DFT results

InMe3 adsorbed on amorphous Si3N4 with 4.3 F and 4.3 NH per nm², molecularly adsorbed at 0.86 per nm²
functional: r2SCAN+rVV10
remark: one small patch, and a learned potential made the glass; the surface is metastable, as it has a lower form
net charge of the adsorbed species by Bader partitioning: -0.03 e
adsorption-induced vacuum level shift: 0.29 eV

CF4 adsorbed on NH2/NH3-terminated GaN(0001), 3 NH2 and 1 NH3 per 4 top Ga atoms, molecularly adsorbed at 0.95 per nm²
functional: r2SCAN+rVV10
remark: the slab has an unscreened polarization field
net charge of the adsorbed species by Bader partitioning: -0.02 e
adsorption-induced vacuum level shift: 0.00 eV

SiH3SiH2SiH2 adsorbate on the silicon-terminated (10-12) face of NbSi2 already covered by 13.7 additional silicon atoms per square nanometer, 1.53 nm² of surface per periodic cell
functional: rev-vdW-DF2
remark: the layer has a lower arrangement that the search missed
net charge of the adsorbed species by Bader analysis: 0.06 e
adsorption-induced work function change: -0.18 eV
largest harmonic frequency of the adsorbed species: 2152 cm^-1

adsorbed SiHCl2 on tetragonal MoSi2(112) (Si termination, 14.5 F/nm² preadsorbed), 1.24 nm² of surface per periodic cell
functional: rev-vdW-DF2
remark: the surface itself rearranges; the layer rearranges into a higher form than its reference, and a lower one may exist; an adsorbed state may be short-lived; the layer has a lower arrangement that the search missed; may include a further rebuilding of the surface
net charge of the adsorbed species by Bader analysis: 0.15 e
adsorption-induced work function change: -0.34 eV
largest harmonic frequency of the adsorbed species: 2169 cm^-1

RhOCp adsorbed on Rh(100)
functional: rev-vdW-DF2
remark: a bond is so stretched that an adsorbate may be little more than its pieces
net charge of the adsorbed species by Bader analysis: -0.60 e
ΔΦ upon adsorption (1 adsorbate per 1.16 nm²): -0.67 eV
largest harmonic frequency of the adsorbed species: 3107 cm^-1

CH3 adsorbed on Ru(10-15) precovered with 1.2 chd per nm², 1.69 nm² cell, chd: 1,3-cyclohexadiene
functional: rev-vdW-DF2
net charge of the adsorbed species by Bader analysis: -0.30 e
adsorption-induced work function change: -0.07 eV
largest harmonic frequency of the adsorbed species: 2987 cm^-1

MoO2Cl2 adsorbed on a silicon-terminated Mo3Si(110) slab precovered with 5.9 iodine atoms per nm², 1.35 nm² of surface per periodic cell
functional: rev-vdW-DF2
net charge of the adsorbed species by Bader analysis: -1.67 e
adsorption-induced work function change: 0.43 eV
largest harmonic frequency of the adsorbed species: 718 cm^-1

SiCl4 adsorbed on the CH3-precovered Si-terminated NiSi2(111) surface (3.5 CH3/nm²), 1.15 nm² of surface per periodic cell
functional: rev-vdW-DF2
net charge of the adsorbed species by Bader analysis: -0.05 e
adsorption-induced work function change: 0.04 eV
largest harmonic frequency of the adsorbed species: 591 cm^-1

H adsorbed on the Al/Ni-terminated (110) surface of NiAl with 6.4 preadsorbed O atoms per nm², 0.94 nm² of surface per periodic cell
functional: rev-vdW-DF2
remark: the search may have missed a lower arrangement of the layer
net charge of the adsorbed species by Bader analysis: -0.44 e
adsorption-induced work function change: 0.00 eV
largest harmonic frequency of the adsorbed species: 1110 cm^-1

CH3CCHC(CH3)O adsorbed on Co/Si-terminated CoSi2(110)
functional: rev-vdW-DF2
net charge of the adsorbed species by Bader analysis: -1.45 e
ΔΦ upon adsorption (1 adsorbate per 1.21 nm²): -0.75 eV
largest harmonic frequency of the adsorbed species: 3050 cm^-1

H2 adsorbed on an aluminum-terminated RuAl(100) slab precovered with 20.5 hydrogen atoms per nm², 1.07 nm² of surface per periodic cell
functional: rev-vdW-DF2
net charge of the adsorbed species by Bader analysis: -0.01 e
adsorption-induced work function change: -0.22 eV
largest harmonic frequency of the adsorbed species: 3932 cm^-1

MoCl5 adsorbed on Si(110), with one H on each top Si atom, coverage 0.80 per nm², intact
functional: r2SCAN+rVV10
remark: the gap nearly closes, so it's sensitive to the cell and method
net charge of the adsorbed species by Bader partitioning: -0.22 e
adsorption-induced vacuum level shift: 0.31 eV
absolute net spin population of the adsorbate from Hirshfeld analysis: 1.18 μ_B